DFT results

| Crystal | Space group | Case | Method | Result |
|---|---|---|---|---|
| BaAg2 | Imma | - | anisotropic Eliashberg theory in PBEsol | anisotropic Eliashberg T$_c$ 0.0 K |
| cubic intermetallic YScMg$_2$ | Fm-3m | - | anisotropic Eliashberg theory in PBEsol | anisotropic Eliashberg T$_c$ 0.0 K |
| triclinic ZnHgPO$_4$ | P-1 | - | HSE | theoretical minimum direct energy gap 4.51 eV; theoretical energy gap including spin-orbit interaction 4.48 eV |
| 1T-Lu2CCl2 | P-3m1 | - | HSE | theoretical minimum direct energy gap 1.82 eV |
| orthorhombic Pt$_2$InSb (platinum indium antimonide) | Pbcm | - | r²SCAN | theoretical bandgap energy 0.0 eV |
| Mn4AlB4 | Immm | - | r²SCAN | highest magnetic moment on any atom 2.40 Bohr magnetons; saturation magnetisation μ_0M_s 0.00 T; modulus of the electron spin polarization P(E$_F$) 0.0 %; energy change from FM to the most stable non-FM ordering -12.3 meV per magnetic atom |
| monoclinic AlZnSbSe | Cc | - | HSE | total magnetic moment per atom 0.0 μB/atom |
| BaYAgS3 | C2/m | - | r²SCAN | total magnetic moment per atom 0.0 μB/atom |
| tetragonal Mg$_6$SbPN$_2$ | P4/mmm | - | r²SCAN | theoretical minimum direct energy gap 1.69 eV |
| Sb2TeCl | R-3m | - | r2SCAN+rVV10 | theoretical bandgap energy 0.1 eV |
| rhombohedral ScCa$_2$SbO$_6$ | R3 | - | G₀W₀@r2SCAN (with r2SCAN's spin-orbit coupling added) | smallest direct bandgap in single-shot GW (G₀W₀) with spin–orbit effects 6.83 eV; theoretical ΔE$_g$ (direct minus fundamental, SOC-corrected G0W0) 0.16 eV |
| rhombohedral LiMg$_2$O$_2$ (lithium magnesium oxide) | R-3m | - | r2SCAN+rVV10 | plasma energy (minimum over polarisation directions) 0.33 eV; integrated solar absorptance A$_{sol}$ of an optically flat surface 59 %; negative of the ratio of the real to the imaginary part of the permittivity at 633 nm 0.26; reflectance (633 nm) 47 %; visible light transmittance of a film 10 nm thick 73 %; difference in %R between polarizations (λ = 633 nm) 35 points |
| RbBr3 | C2/m | - | r2SCAN+rVV10 | crystal density 3.77 g/cm^3; atomization energy per atom 2.32 eV/atom |
| tetragonal Ni$_3$GaAl$_3$Si$_2$ (nickel gallium aluminum silicide) | I-4m2 | - | GGA-PBE | theoretical bandgap energy 0.0 eV |
| ilmenite-type TiSnO3 | R-3 | - | r²SCAN | m$_h$* along the heaviest direction 0.70 m₀; hole DOS mass 0.48 m₀; splitting between the top two valence bands at the VBM 2.40 eV; minimum energy spacing between the highest and second-highest valence bands near the band edge 2.28 eV; mean in-plane effective mass of holes m$_h$* 0.42 m₀ |
| rhombohedral rubidium hexachloroantimonate(V) | R-3 | - | r2SCAN+rVV10 | total magnetic moment per atom 0.0 μB/atom |
| cubic Al$_2$Sr$_{10}$ClF$_{25}$ | Fd-3m | - | HSE | theoretical bandgap energy 8.3 eV |
| rhombohedral scandium chloride | R-3 | - | r2SCAN+rVV10 | low-frequency dielectric constant 6 |
| orthorhombic PtGeTe | Pca2$_1$ | - | r2SCAN+D4 | minimum energy spacing between the highest and second-highest valence bands near the band edge 0.43 eV; hole effective mass in the lightest direction 0.18 m₀; m$_h$* along the heaviest direction 0.46 m₀; splitting between the top two valence bands at the VBM 0.72 eV; N$_v$*K* (electrons) 1.9 |
| rhombohedral intermetallic NaTh$_2$ScBi$_4$ | R-3m | - | r²SCAN | total magnetic moment per atom 0.0 μB/atom |
| trigonal KThPt$_2$Sb$_2$ (potassium thorium platinum antimonide) | P-3m1 | - | r²SCAN | crystal density 8.96 g/cm^3; energy above the convex hull of competing phases -16 meV/atom; atomization energy per atom 4.86 eV/atom; electronic DOS g(E$_F$) 0.29 per eV per atom |
| hexagonal Pd$_2$BiTe (palladium bismuth telluride) | P-6m2 | - | r2SCAN+rVV10, from the optical spectrum | plasma frequency ω$_p$ of the free electrons 5.30 eV |
| tetragonal Hg$_2$Ti$_2$O$_9$P$_2$ | I4/m | start: r²SCAN | G₀W₀@r2SCAN | minimum direct gap from r²SCAN-based G₀W₀ 3.35 eV; difference between the direct and fundamental band gaps (G0W0 from r2SCAN) 0.10 eV |
| orthorhombic RaBa$_3$N (radium barium nitride) | Cmcm | - | r²SCAN | total magnetic moment per atom 0.0 μB/atom |